Within HSE06 ΔSCF on r2SCAN geometries, an O atom (neighbours Ga at 1.87 Å (which has 4 O), Ga at 1.87 Å (4 O), Ga at 2.10 Å (4 O); 2.22 Å from the defect) at an O vacancy holding one H (charge -1; as H on metal; the missing O was bonded to 3 Ga; nearest metals Ga at 2.0 Å, Ga at 2.0 Å, Ga at 2.6 Å, Ga at 2.7 Å and Ga at 3.0 Å) in amorphous Ga2O3 (remark: not checked against measurements; a learned potential made the glass; metals trap two of the electrons; without the cell's charged background, about 0.2 eV higher per unit of positive charge) is found to have an O 1s XPS binding energy shift vs. the mean over O atoms in the defect-free film of -0.72 eV.
An O atom (bonded to 2 Zr at 1.98 to 2.39 Å and 1 Ti at 1.99 Å; 2.7 Å from the defect's centre; 2.1 Å into the monoclinic ZrO2(010) from the electrode's outer plane) at Cl on N's site (in the electrode's outer plane) in a stack of TiN(001)/m-ZrO2(010)/TiN(001) stack with 5.5 extra O atoms per nm² was studied in LAK ΔSCF on r2SCAN geometries (remark: atoms' shifts narrowly missed their lab check; one small model of the interface; the shift's zero is unsure by a few tenths of an eV), where its ΔE_B(O 1s) with respect to the mean E_B 3 to 5.5 Å from the metal in monoclinic ZrO2(010) without the defect equals -0.74 eV.
An O atom (in C5H7CuO2; bonded to C and Cu; one of 2 alike) of the adsorbed product of the step Cu(acac)2 → Cu(acac)* + acac* on bare Ir(111) (coverage 0.98 per nm²) was studied in PBEsol ΔSCF on r2SCAN+rVV10 geometries (remark: not checked against measurements; the product may have lower forms), where its XPS chemical shift of O 1s vs. O bonded to 2 H in H2O(g) (adsorbate-free surface work function added) equals -3.20 eV.
An O atom (bonded to 1 W at 1.77 Å and 1 In at 2.19 Å with an angle of 147°; bonded to the added W; 0.6 Å into the bixbyite In2O3 from the interface) at W on In's site with added H (charge +3; spin moment 1 μB; at the interface) in a stack of amorphous Al2O3 on bixbyite In2O3(001) was studied in HSE06 ΔSCF (remark: atoms' shifts narrowly missed their lab check; one small model of the interface; the mean of any spin-split line; includes a wider rearrangement of the stack), where its core-level O 1s binding-energy shift (relative to the mean line inside the bixbyite In2O3 without the defect) equals 2.03 eV.
An O atom (neighbours In at 2.08 Å (which has 4 O), In at 2.10 Å (4 O), In at 2.17 Å (5 O); 2.58 Å from the defect) at an O vacancy holding one H (charge +1; as H on metal; the missing O was bonded to 2 In and 1 Ga; nearest metals Ga at 1.7 Å, In at 2.2 Å, In at 2.3 Å, Ga at 3.0 Å and Zn at 3.1 Å) in low-density non-crystalline InGaZnO4 (mass density 4.75 g/cm³) was studied in LAK ΔSCF on r2SCAN geometries (remark: not checked against measurements; a learned potential made the glass; without the cell's charged background, about 0.2 eV higher per unit of positive charge), where its O 1s XPS binding energy shift vs. the mean over O atoms in the defect-free film equals -0.11 eV.
Within HSE06 ΔSCF on r2SCAN+rVV10 geometries, an O atom (in CHO2; bonded to C, and to La of the surface; accepting 3 H bonds from O) of reacted HCOOH (split into CHO2 (on La) and H (on O)) on hydroxylated hexagonal La2O3(0001) with a surface OH concentration of 10.0 × 10¹⁴ cm⁻² (surface coverage 0.83 nm⁻²) (remark: its lab check passed, but had no case like this; one of several forms of this termination; the surface is metastable, as it has a lower form; the substrate's O line converged slowly; other products may be lower; a little less sure, as it converged slowly) is found to have an O 1s relative binding energy (substrate line set to zero) of 3.08 eV.
An O atom (bonded to 3 La at 2.26 to 2.56 Å; 2.4 Å from the defect's centre; 5.3 Å into the amorphous La2O3 from the interface) at an O vacancy (charge +1; spin moment 1 μB; 3.5 Å into the amorphous La2O3 from the interface) in a stack of a-La2O3/a-HfO2 stack was studied in HSE06 ΔSCF (remark: atoms' shifts narrowly missed their lab check; one small model of the interface; the mean of any spin-split line), where its O 1s CLS vs. the same atom with the defect absent equals 0.09 eV.
Within PBEsol ΔSCF on r2SCAN+rVV10 geometries, an O atom (bonded to C and Si; O-C 1.47 Å, O-Si 1.66 Å) of intact adsorbed Si(OEt)4 on pristine Al(111) (surface coverage 0.91 nm⁻²) (remark: not checked against measurements; the hole is probably overscreened in this small cell) is found to have a core-level O 1s binding-energy shift (relative to O bonded to C and Si in gaseous Si(OEt)4, after adding the adsorbate-free surface's work function) of 0.01 eV.
Within r2SCAN ΔSCF, an O atom (neighbours Zn at 1.89 Å (which has 4 O), In at 2.06 Å (5 O), In at 2.16 Å (4 O), In at 2.45 Å (6 O); 2.31 Å from the defect) at an O vacancy holding one H (charge +1; as H on metal; the missing O was bonded to 3 In; nearest metals In at 2.1 Å, In at 2.3 Å, In at 2.4 Å, Zn at 3.1 Å and In at 3.8 Å) in amorphous ternary oxide containing indium and zinc in a mole ratio of 5 to 1 (remark: not checked against measurements; a learned potential made the glass; without the cell's charged background, about 0.2 eV higher per unit of positive charge) is found to have an O 1s XPS binding energy shift vs. the mean over O atoms in the defect-free film of 0.71 eV.
Within HSE06 ΔSCF, an O atom (bonded to 1 Si at 1.70 Å and 2 Al at 1.85 to 1.94 Å; 4.7 Å from the defect's centre; 0.8 Å into the amorphous Al2O3 from the interface) at an O vacancy (charge +2; 2.6 Å into the amorphous Al2O3 from the interface) in a stack of amorphous Al2O3 on amorphous SiO2 (remark: atoms' shifts narrowly missed their lab check; one small model of the interface) is found to have an O 1s CLS vs. the same atom with the defect absent of 2.85 eV.
Within HSE06 ΔSCF, an O atom (bonded to 1 Ga at 1.95 Å, 1 W at 1.96 Å and 1 Zn at 2.00 Å; bonded to the added W; 1.6 Å into the amorphous InGa3Zn2O8 from the interface) at W on Ga's site with added H (charge +4; 2.5 Å into the amorphous InGa3Zn2O8 from the interface) in a stack of a-Al2O3/a-InGa3Zn2O8 stack (remark: atoms' shifts narrowly missed their lab check; one small model of the interface; includes a wider rearrangement of the stack; an unsure alignment; a lower structure may be missing) is found to have a ΔBE(O 1s) vs. the interior mean of defect-free amorphous InGa3Zn2O8 of 0.73 eV.
Within PBEsol ΔSCF on r2SCAN geometries, the Ge_In-Zn_In associate in cubic diindium trioxide (charge 0, on the In site with 6 O at 2.18 Å and the In site with 6 O at 2.13 to 2.23 Å, atom: O with 1 Ge at 1.88 Å and 2 In at 2.15 to 2.21 Å, 1.9 Å from the defect) (remark: such values missed their lab check) is found to have an E_B(O 1s) − E_B(O 1s, perfect crystal) of -0.14 eV.
An O atom (in C9H21O3Ti; bonded to C and Ti, and to Zn of the surface) of the adsorbed product of the step O-H* + Ti(OiPr)4 → O-Ti(OiPr)3* + iPrOH on hydroxylated w-ZnO(0001) with a bridging OH coverage of 5.6 nm⁻² (surface coverage 0.92 nm⁻²) was studied in PBEsol ΔSCF on r2SCAN+rVV10 geometries (remark: not checked against measurements; the slab has an unscreened polarization field; the product may have lower forms), where its core-electron binding-energy shift of O 1s relative to O bonded to C and Ti in Ti(OiPr)4 vapour equals -2.23 eV.
An O atom (in C8H19HfO3; bonded to C and Hf) of the adsorbed product of the step O-Hf(OtBu)3* + H2O → O-Hf(OH)(OtBu)2* + tBuOH (earlier: Hf(OtBu)4 binds at O-H and loses OtBu as tBuOH) on hydroxylated (-111) face of monoclinic-phase HfO2 bearing 2.3 terminal and 2.3 bridging OH groups per square nanometer (surface coverage 0.76 nm⁻²) was studied in PBEsol ΔSCF on r2SCAN+rVV10 geometries (remark: not checked against measurements; the product may have lower forms), where its core-level O 1s binding-energy shift (relative to O bonded to C and Hf in gaseous Hf(OtBu)4) equals 0.06 eV.
An O atom (bonded to 3 Al at 1.80 to 1.86 Å; 4.1 Å from the defect's centre; 2.8 Å into the amorphous Al2O3 from the interface) at interstitial H (charge -1; 0.1 Å into the amorphous HfO2 from the interface) in a stack of amorphous HfO2 on amorphous Al2O3 was studied in PBEsol ΔSCF on HSE06 geometries (remark: atoms' shifts narrowly missed their lab check; one small model of the interface; includes a wider rearrangement of the stack), where its ΔBE(O 1s) vs. the interior mean of defect-free amorphous Al2O3 equals -0.30 eV, its oxygen 1s chemical shift excluding final-state screening, referred to the average photoemission line inside the amorphous Al2O3 film without the defect equals -0.40 eV and its core-hole screening part of the oxygen 1s XPS peak shift from the mean position inside the defect-free amorphous Al2O3 layer equals 0.10 eV.
The O atom (of those within 4 Å) whose 1s level changes most at an O vacancy holding two H (charge 0) in amorphous 1:1:2 indium-gallium-zinc oxide was studied in LAK ΔSCF on r2SCAN geometries (remark: not checked against measurements; a learned potential made the glass; some sites include a lasting rearrangement of the glass), where its site-averaged O 1s CLS (8 sites, site BE minus mean O BE in the defect-free film) equals -0.11 eV, its O 1s core-level binding energy shift relative to the O average in the defect-free film (minimum over 8 sites) equals -0.82 eV, its ΔBE(O 1s) relative to the O mean in the defect-free film (max of 8 sites) equals 0.34 eV and its 1-standard-deviation spread of the O 1s XPS chemical shift over 8 sites equals 0.46 eV.